First-principles data

r²SCAN run on transjordanite (dinickel phosphide) finished: density = 7.54 g/cm³, cohesive energy = 4.72 eV/atom, states at Fermi level = 0.64 per eV per atom; vs measured: density = 7.33 g/cm³ (hexagonal, theoretical density)
r²SCAN run on Hf2SiN4 (space group Fd-3m) finished: density = 9.08 g/cm³, energy above competing phases = 257 meV/atom, cohesive energy = 6.64 eV/atom, states at Fermi level = 0.11 per eV per atom